Compound & Case & Method & Remark & Result \\
\hline
amorphous 4:1:1 indium-gallium-zinc oxide & O atom (bonded to 2 In and 1 Zn at 1.92 to 2.06 Å), defect-free, quenched sample 2 & r2SCAN with semicore states & such values missed their lab check; a learned potential made the glass & C_Q(¹⁷O) 4.58 MHz \\
bare (010) surface plane of NiSi (Pnma indexing, shortest cell edge along b) & reaction HfCl4 → HfCl3* + Cl* (with further changes of bonds), 1.13 nm² cell, gas at 10 Pa & transition-state theory on optB88-vdW//r2SCAN+rVV10 & r2SCAN+rVV10 missed its lab check on sticking probabilities; other bonds change too; the product is barely a minimum; the slab has a lower form & log10(k$_{rev}$/s⁻¹) at 250 °C 12.1 \\
gaseous Ru(CO)3(NH3)⁻ & doublet, anion of: amminetricarbonylruthenium & ωB97X-D3(BJ) & - & maximum Hirshfeld spin on an individual carbonyl ligand 0.23; NH3 Hirshfeld spin population 0.06 \\
the reaction CH2C(C)CH2* + O* → CH2C(C)CH* + OH* on Mo(111) & - & RPBE//rev-vdW-DF2 & not checked against measurements & reaction energy for separately adsorbed reactants and products 0.13 eV \\